Calculated properties

clean p(2×2)-reconstructed Ge(100) surface with asymmetric (buckled) dimers after uptake of 3.1 O atoms/nm², reaction 1/2 O2(g) → O(surface), periodic surface cell, 1.28 nm² in area; RPBE//r2SCAN+rVV10 (remark: r2SCAN+rVV10 missed its lab check on metals; a rebuilt layer, which a real surface needn't reach); mean energy change of the reaction on going from zero to this coverage -2.24 eV; average reaction energy from 1.6 per nm² to this coverage -2.47 eV
initially unpassivated ruthenium (0001) surface with sulfur adsorbed to an areal density of 1.3 atoms/nm², reaction 1/2 S2(g) → S(surface), periodic surface cell, 0.76 nm² in area; rev-vdW-DF2//r2SCAN+rVV10 (remark: r2SCAN+rVV10 missed its lab check); mean energy change of the reaction on going from zero to this coverage -3.48 eV
initially bare cubic TaN(100), after replacing 2.6 N per nm² by O, reaction N(surface) + H2O(g) + 1/2 H2(g) → O(surface) + NH3(g), periodic surface cell, 0.77 nm² in area; rev-vdW-DF2//r2SCAN+rVV10 (remark: not checked against measurements; a rebuilt layer, which a real surface needn't reach; r2SCAN+rVV10's magnetism here may be an artefact; the starting surface has a lower form); mean energy change of the reaction on going from zero to this coverage -0.97 eV; average reaction energy from 1.3 per nm² to this coverage -1.09 eV
α-quartz SiO2(0001) with 9.7 geminal silanols per nm², after adsorbing 2.8 HCl per nm², reaction HCl(g) → HCl(surface, split or whole), 1.44 nm² cell; HSE06//r2SCAN+rVV10 (remark: not checked against measurements); mean energy change of the reaction on going from zero to this coverage -0.16 eV; average reaction energy from 1.4 per nm² to this coverage -0.16 eV
initially bare wurtzite ZnO (10-10) (3.0 nm⁻² O → S), reaction O(surface) + 1/2 S2(g) → S(surface) + 1/2 O2(g), periodic surface cell, 1.34 nm² in area; r2SCAN+rVV10 (remark: not checked against measurements); mean energy change of the reaction on going from zero to this coverage 0.46 eV
initially bare Si0.5Ge0.5(100), with buckled dimers (p(2×2)), after adsorbing 3.3 F per nm², reaction HF(g) → F(surface) + 1/2 H2(g), 1.23 nm² cell; HSE06//r2SCAN+rVV10 (remark: r2SCAN+rVV10 missed its lab check on metals; one random arrangement of the alloy); mean energy change of the reaction on going from zero to this coverage -1.66 eV
1L MoS2, chlorine-for-sulfur substitution, 1.4 atoms/nm², reaction S(surface) + 1/2 Cl2(g) → Cl(surface) + 1/2 S2(g), periodic surface cell, 1.40 nm² in area; RPBE//r2SCAN+rVV10 (remark: not checked against measurements); mean energy change of the reaction on going from zero to this coverage 1.69 eV
(10-10) face of β-Si3N4, initially adsorbate-free, following HF uptake of 2.3 molecules/nm², reaction HF(g) → HF(surface, split or whole), periodic surface cell, 1.32 nm² in area; r2SCAN+rVV10 (remark: not checked against measurements; a rebuilt layer, which a real surface needn't reach); mean energy change of the reaction on going from zero to this coverage -4.93 eV; average reaction energy from 1.5 per nm² to this coverage -5.01 eV
TiN(100) surface carrying 5.6 adsorbed bromine atoms per nm², with no adsorbates beforehand, reaction 1/2 Br2(g) → Br(surface), periodic surface cell, 0.71 nm² in area; RPBE//r2SCAN+rVV10 (remark: not checked against measurements); mean energy change of the reaction on going from zero to this coverage -1.59 eV; average reaction energy from 2.8 per nm² to this coverage -1.41 eV
initially unpassivated copper (111) surface with sulfur adsorbed to an areal density of 6.1 atoms/nm², reaction H2S(g) → S(surface) + H2(g), periodic surface cell, 0.66 nm² in area; r2SCAN+rVV10 (remark: this method missed its lab check); mean energy change of the reaction on going from zero to this coverage -1.38 eV
initially clean amorphous HfO2 with 0.8 O atoms per nm² each replaced by 2 Br, reaction O(surface) + Br2(g) → 2 Br(surface) + 1/2 O2(g), periodic surface cell, 1.20 nm² in area; r2SCAN+rVV10 (remark: not checked against measurements; one patch of a glass that a learned potential made); mean energy change of the reaction on going from zero to this coverage -1.48 eV
Ir(111), with a quarter layer of O in fcc hollows (2×2), after adsorbing 7.9 Cl per nm², reaction 1/2 Cl2(g) → Cl(surface), 1.02 nm² cell; RPBE//r2SCAN+rVV10 (remark: r2SCAN+rVV10 missed its lab check); mean energy change of the reaction on going from zero to this coverage -0.57 eV; average reaction energy from 3.9 per nm² to this coverage -0.10 eV